First-principles data

compound  space group  functional  volume per atom [A^3/atom]
cubic AsBaO<sub>3</sub>  Fm-3m, no. 225  vdW-DF2  14.4